First-principles data

r2SCAN with HSE06 band edges predicts that a vacancy on the oxygen sublattice in tetragonal BaSr2AlO4F in I4/mcm, No. 140 (growth conditions giving the lowest defect formation energy) has an E_f(q = +2, EF = E_VBM) of -4.85 eV, an E_f(q = +1, EF = E_VBM) of -2.46 eV, an E_f(q = 0, EF = E_VBM) of 0.89 eV, an E_f(q = -1, EF = E_VBM) of 6.81 eV, an E_f(q = -2, EF = E_VBM) of 13.07 eV and an E_f(q = -3, EF = E_VBM) of 19.41 eV.
hybrid DFT (HSE06) predicts that rhombohedral Zn3InAlO6(11-20) surface in R3m, No. 160 (top layer Zn3InAlO6, then Zn3InAlO6, from the bulk band edges) has a CBM depth below vacuum of 3.8 eV.
DFT (r2SCAN) gives a neutral vacancy on the titanium sublattice in hexagonal AlTi4N3 in P63/mmc, No. 194 (Wyckoff 4f, x = 1/3, y = 2/3, z = 0.05, titanium-rich growth) a formation energy before geometry optimization of 4.38 eV and a change in net magnetic moment of 0.0 μ_B.
hybrid DFT (HSE06) predicts that a vacancy–beryllium defect pair (V_B–Be_B) in cubic BN in F-43m, No. 216 (remark: Be_B–v_B(-4) may not be converged; Be_B–v_B can rearrange into a lower defect) has a net magnetic moment of the defect with charge -4 of 0 μ_B.